Compound	Space group	System	Functional	Result
BaAgSF	P4/nmm, #129	-	r2SCAN shifted to the HSE06 gap	long-wavelength index of refraction 2.19; ε$_{∞}$ 4.79; refractive index at 589 nm 2.31; birefringence in the long-wavelength limit 0.035; birefringence at 589 nm 0.061; photon energy at which the direct absorption coefficient reaches 1 μm⁻¹ 2.56 eV
Ca$_{2}$PdGa$_{6}$	C2/m, #12	-	r²SCAN	free-carrier plasma frequency 4.79 eV; v$_{F}$,rms 7.22 ×10⁵ m/s; ρ$_{0λ}$ product 16.5 ×10⁻¹⁶ Ω m²; smallest intraband plasma frequency 4.53 eV; highest plasma frequency ω$_{p}$ in any direction 4.97 eV; figure of merit ρλ along the optimal transport axis 15.9 ×10⁻¹⁶ Ω m²
SrMg$_{3}$Al$_{2}$	C2/m, #12	-	r²SCAN	Sr 4d partial density of states at the Fermi level per eV per Sr atom 0.43; Al 3p partial density of states at the Fermi level per eV per Al atom 0.69
Rb$_{2}$TcF$_{6}$	P$\bar{3}$m1, #164	-	r²SCAN	E$_{f}$ -2.87 eV atom⁻¹
C3H6O2	P21/c	-	r2SCAN+rVV10	m$_{e}$*[010] 1.7 m_e; conduction-band effective mass at 6° from the c axis 1.9 m_e; m$_{e}$* at 6° from the (100) plane normal 10 m_e
BaBe8As6	R-3	-	r2SCAN shifted to the HSE06 gap	refractive index at 589 nm (E ⊥ c) 3.43; real part of the refractive index for E ∥ c at 589 nm 3.37
ordered Sr$_{3.5}$Ca$_{0.5}$PtO$_{6}$	R32, #155	-	r2SCAN + spin-orbit coupling	VB spin splitting 0.00 meV; conduction-band spin splitting Δ$_{c}$ 5 meV
LiAgAl$_{2}$Te$_{4}$	I$\bar{4}$, #82	-	r2SCAN+rVV10	modulus of rigidity (G) 15.7 GPa; tensile modulus 41.7 GPa; Poisson's coefficient ν 0.33; density 4.72 g/cc; bulk modulus −V(∂P/∂V) 39.8 GPa; A^U 0.84
FeRuSi$_{2}$	Pmma, #51	99Ru nuclear gamma resonance (NGR) spectrum	r²SCAN	Ru isomer shift δ (vs. Ru metal) -0.39 mm/s; nuclear quadrupole coupling constant of ruthenium -0.14 mm/s; V$_{zz}$(Ru) -1.82 ×10²¹ V/m²; Ru quadrupolar asymmetry parameter η$_{Q}$ 0.31
BaUPO2	Cmcm	-	r²SCAN	density-of-states mass of conduction electrons 2.6 m_e; effective conduction band density of states (300 K) 1e+20 cm⁻³; separation between the lowest conduction band and the next one of the same spin 0.31 eV; m$_{h}$* 24 m_e; hole density-of-states effective mass 18 m_e; effective density of states at the valence band edge at 300 K 2e+21 cm⁻³
Na$_{3}$La$_{2}$ScSe$_{6}$	C2/m, #12	-	r2SCAN+rVV10 shifted to the HSE06 gap	photon energy at which the direct absorption coefficient reaches 1 μm⁻¹ 3.21 eV; computed energy difference ΔE (absorption onset minus band gap) 0.53 eV; photon energy at which the direct absorption coefficient reaches 10 μm⁻¹ 3.36 eV; α$_{direct}$ at λ = 589 nm 0.00 per μm; ideal solar cell efficiency for a 0.5 μm thick absorber with direct absorption only 2.6 %
Sc6CSe3	P21/c	-	r²SCAN	V$_{zz}$(C) -0.59 ×10²¹ V/m²; C quadrupolar asymmetry parameter η$_{Q}$ 0.75
ScTi5Pd6	Immm	-	r²SCAN	closest Ti–Pd contact distance 2.67 Å; closest Sc–Pd contact distance 2.75 Å
La$_{2}$ZrIr$_{4}$Ga$_{3}$	P$\bar{4}$m2, #115	-	r²SCAN	magnitude of e²qQ/h at the Zr site 15.1 MHz; maximum zirconium nuclear quadrupole resonance (NQR) frequency 4.54 MHz
C14H4N2O8Zn2	P42/mnm	-	r2SCAN+rVV10	density 1.54 g/cc
Li2Cu2(SO4)3	C2/c	-	r2SCAN+U	Cu 3d electron count per atom (filled states) 9.2; VBM-referenced center of mass of the occupied Cu 3d partial DOS -3.25 eV; S 3p electron count per atom (filled states) 1.2; VBM-referenced center of mass of the occupied S 3p partial DOS -6.46 eV; O 2p electron count per atom (filled states) 5.0; VBM-referenced center of mass of the occupied O 2p partial DOS -3.24 eV